| compound | symmetry | case | observed | theory | remark | result |
|---|---|---|---|---|---|---|
| Hf2SnS4Te2 | P3m1 | -2.4% biaxial strain in the (0001) plane, other dimensions held | - | HSE06+D3(BJ) | - | calculated band gap 0.00 eV |
| L12 PdCu3 | Pm-3m | -1% uniaxial strain along [111] | unstrained PdCu3 (Fm-3m): band gap 0 eV (a metal, no gap) | HSE06 | - | calculated band gap 0.00 eV |
| URuSn5 intermetallic | P4/mmm, tetragonal | - | - | LDA (VWN) | - | calculated band gap 0.00 eV |
| NbRhAu intermetallic | I4mm, tetragonal | - | - | PBEsol+SOC | - | DOS within ~0.2 eV of EF 0.659 states/eV per atom |
| CsUAuTe3 | Cmcm | - | - | PBEsol | - | magnetic moment per atom 0.33 μB/atom |
| lanthanum iron scandium selenide (La2FeScSe6) | Fm-3m, cubic | - | - | PBEsol | - | volume 22.8 Å^3/atom |
| mercury oxide (HgO) | P3221, trigonal | - | - | rev-vdW-DF2 | doubtful: the differences between the cells may be largely numerical noise or rounding | electron effective mass m* 1.79 m₀ |
| Al7NP3As3 | R3m, rhombohedral | - | - | r2SCAN | - | density 3.096 g/cm³; mean distance to the closest neighbouring atom 2.291 Å; a 3.834 Å; lattice parameter c 65.80 Å; mean distance between the Al site and its first-shell neighbors 2.345 Å |
| Ag9Al5Zn intermetallic | R3, rhombohedral | - | - | HSE06 | - | enthalpy of formation 0.01 eV/atom |
| Ga2AlB2P5 | R3m, rhombohedral | +2% axial strain in the [0001] direction | - | PBEsol | - | electron effective mass m* 0.37 m₀ |
| Al6N2P3As | P3m1, trigonal | - | - | MACE-MPA-0 (machine-learned potential) | without LO-TO splitting | highest phonon wavenumber at q = 0 (without LO–TO splitting) 681 cm^-1 |
| CuSnBi | I4mm | - | - | LDA | - | volume 22.0 Å^3/atom |